Simulation summary

We ran rev-vdW-DF2 on zeta-Fe2N-type W2C and found that its shortest C-C distance is 2.997 Å, its shortest C-W distance is 2.110 Å and its shortest W-W distance is 2.875 Å.
We ran CCSD(T)//ωB97X-D3(BJ) on gaseous CrO2HEt (name: ethylhydridodioxochromium) (remark: not checked against measurements; a large triples correction) and found that its vertical electron affinity is 0.43 eV and its anion vertical detachment energy (the anion is rearranged) is 2.88 eV.
When (dimethylamino)trimethylsilane adsorbed on alpha-cristobalite SiO2(101) with a surface Cl concentration of 4.9 atoms nm⁻² (1.63 nm² of surface per supercell) is calculated with HSE06-D3(BJ)//r2SCAN+rVV10 (remark: not checked against measurements), the molecular adsorption energy (negative if bound) is -0.48 eV.
When the reaction Mo(NtBu)2(NMe2)2 → Mo(NtBu)2(NMe2)* + NMe2* (Mo(NtBu)2(NMe2)2 = bis(tert-butylimido)bis(dimethylamido)molybdenum) at a full inhibitor layer of aniline (bound by aniline → C6H6N* + ½ H2; 2.6 per nm²), less one molecule per cell, on clean Mo(110) (1.54 nm² of surface per supercell) is calculated with r2SCAN+rVV10 (remark: an unconfirmed saddle), the Bader charge of the reacting N atom at the transition state is -1.19 e.
We ran r²SCAN on an O atom (bonded to 1 In, 2 Ga and 1 Zn at 1.84 to 2.11 Å) in amorphous In-Ga-Zn oxide (In:Ga:Zn = 1:3:6) (defect-free, quenched sample 3) (remark: such values missed their lab check; a learned potential made the glass) and found that its quadrupole coupling C_Q of ¹⁷O is 3.13 MHz and its field-gradient asymmetry η is 0.49.
When Sb on Ti's site in C54 TiSi2 (space group Fddd) is calculated with GGA-PBEsol (remark: not checked against measurements), the relaxation volume is 11.9 Å³, the slope of the formation energy with tensile biaxial strain in the (001) plane is -101 meV/% and the slope of the formation energy with tensile strain under uniaxial stress along [100] is -16 meV/%.
We ran PBE0-D3(BJ) on r2SCAN+rVV10 geometries on one NH3 molecule in OSG network (SiCOH) of composition Si27C18O45H54 with 1.5 silicon atoms per CH3 group (lowest-energy solute site in one amorphous cell, centred 2.44 Å from the nearest atom of the solute-free host, minimum solute–host separation r(H–H) = 2.39 Å) (remark: not checked against measurements; the glass is a bond-switching model) and found that its solution energy (from the free gas, negative if bound) is -0.35 eV.
When an interstitial O2 molecule in amorphous InGaZnO4 (cooled at 270 K/ps) (at a site beside a void where it rests at charge 0 as a triplet O2 molecule, with O bonded to In at 2.57 Å, and O bonded to no metal) is calculated with r²SCAN (remark: a learned potential made the glass; not checked against measurements, and a related check on crystals missed; one site in one model), the effective correlation energy U is 0.36 eV.
We ran transition-state theory on optB88-vdW//r2SCAN+rVV10 on tricarbonyl(trimethylenemethane)ruthenium adsorbed on a full inhibitor layer of benzenethiol (bound by PhSH → C6H5S* + ½ H2; 5.4 per nm²), less one molecule per cell, on clean Cu(111) (in-plane cell area 1.48 nm², pressure of the gas 10 Pa) (remark: not checked against measurements; with estimated vibrations) and found that its log10 of the equilibrium fractional coverage by the intact molecule, ignoring reactions (250 °C) is -9.2.
We ran harmonic transition-state theory on rev-vdW-DF2 on the Langmuir–Hinshelwood step SiF(a) + H(a) → HF(a) + Si(a) on the Si-terminated (011) face of IrSi (cell edges ordered b < a < c) (remark: this method missed its lab check on barriers) and found that its log10 of the forward rate constant in s⁻¹ (200 °C, per site at unit coverages) is -5.2, its log10 of the forward rate constant in s⁻¹ (300 °C, per site at unit coverages) is -2.1, its log10 of the forward rate constant in s⁻¹ (400 °C, per site at unit coverages) is 0.1 and its log10 of the backward rate constant in s⁻¹ (300 °C, per site at unit coverages) is 9.7.
We ran DFT-LDA on Sc-doped wurtzite AlN with Sc on 41.7% of cation sites (0 GPa, Al28Sc20N48 quasirandom supercell, single configuration, one polar domain) and found that its elastic constant C11 is 299 GPa, its elastic constant C12 is 166 GPa, its elastic constant C13 is 147 GPa, its elastic constant C33 is 136 GPa and its elastic constant C44 is 108 GPa.
When the etch step (*N)2(*NH)Si(NH2) + HF(g) + NH3(g) → (*N)2(*NH)SiF + NH3(g) + NH3(g) (HF replacing NH2, with NH3 as the proton's relay) on amorphous Si3N4 with 4.3 NH2 and 4.3 NH per nm² (at the Si that starts bonded to N at 1.71, N at 1.71, N at 1.81 and N at 1.85 Å, whose 1.71 Å bond breaks, 1.16 nm² cell) is calculated with HSE06-D3(BJ)//r2SCAN+rVV10 (remark: one patch of a glass that a learned potential made; one site of one small amorphous model; the surface is metastable, as it has a lower form), the computed gap of the thin slab with its surface states (before the step) is 4.34 eV, the highest occupied level of the slab (before the step, relative to vacuum) is -5.17 eV and the lowest unoccupied level of the slab (before the step, relative to vacuum) is -0.83 eV.
We ran r2SCAN+rVV10 on an V(100) substrate with a pseudomorphic Cu coating (remark: this method missed its lab check on wetting; the slab's magnetism may be an artefact) and found that its energy per atom to add monolayer 1 from the unstrained bulk metal (negative if it wets) is -0.11 eV, its energy per atom to add monolayer 2 from the unstrained bulk metal is -0.12 eV, its energy per atom to add monolayer 3 from the unstrained bulk metal is 0.09 eV, its change in surface energy from the first monolayer, against the bulk metal is -0.20 J/m², its binding energy per atom of the first monolayer against free atoms (positive if bound) is 4.25 eV and its energy per atom to bury the first monolayer under the substrate's top layer is 0.48 eV.
When Ir(C2H4) on Al/Ir-terminated IrAl(110) is calculated with r2SCAN+rVV10//rev-vdW-DF2 (remark: the same calculation in rev-vdW-DF2 missed its lab check), the formation energy (against Ir(s), CH4(g) and H2(g)) is 2.44 eV.
We ran r2SCAN+rVV10 on the reaction P-O + HCl → P-Cl + H-O of one molecule with one P-O bond in glassy phosphosilicate network of composition Si32P4O74 with 0.125 P atoms per Si (initial state with the molecule next to a single representative bond, d(P–O) = 1.57 Å, ∠P–O–Si = 134°, attacked P bonded to 4 O, leaving O to 1 P + 1 Si) (remark: the glass is a bond-switching model) and found that its Bader charge of the attacked P is 3.76 e, its Bader charge of the leaving O is -1.59 e, its Bader charge of the molecule's Cl is -0.37 e and its Bader charge of the transferred H is 0.37 e.
We ran r2SCAN+rVV10 on the reaction Hf(C2H5)2* + F* + Zn(C2H5)2(g) → Hf(C2H5)3* + ZnF(C2H5)(g) at a top Hf atom (originally bonded to 6 F) on HfF4(100) (1.52 nm² cell) (remark: not checked against measurements) and found that its reaction energy of the ligand's uptake is 1.71 eV.